| Formula | System | Functional | Remark | a [Å] | Unit-cell edge c [Å] |
|---|---|---|---|---|---|
| AlN (wurtzite), Be content 8.33% and Ti content 8.33% of cation sites | zero external stress, random alloy modelled by one Al40Be4Ti4N48 SQS | HSE06 hybrid DFT | not checked against measurements | 3.108 | 4.923 |